DFT results

Ga2AlAs3 (C2) / PET-OMAD-S+D3(BJ) (machine-learned potential) / Hill shear modulus 37.35 GPa / VRH-averaged elastic modulus E 95.14 GPa / Poisson's ratio (Hill) 0.274 / calculated Vickers hardness (empirical relation) 5.640 GPa / polycrystalline longitudinal elastic wave velocity vl 4.947 km s⁻¹ / transverse sound velocity vt of the polycrystalline aggregate 2.762 km s⁻¹